HSE06 predicts that the (10-1) monoclinic SbAs3Se6 surface in P21/m (top layer Se, then Sb, Se and AsSe, from the bulk band edges) has an E_vac − E_CBM of 4.21 eV.
r2SCAN+rVV10 gives the (100) surface of C12H8Cl2CoN4S2 in P-1 (ending in H over Cl, half a plane of C, H, C, CS (out of C2HS), 2 C, N, half a plane of H and CHN, from the bulk band edges) an E_vac − E_CBM of 3.87 eV.
HSE06 gives the (101) tetragonal BeSnSb2 surface in I-42d (top layer Sb, then Be, from the bulk band edges) an E_vac − E_CBM of 4.36 eV.
r2SCAN predicts that the (101) orthorhombic Pr3NS3 surface in Pnma (top layer half a plane of S, then half a plane of S and Pr, from the bulk band edges) (remark: 4f levels left out) has an E_vac − E_CBM of 3.77 eV.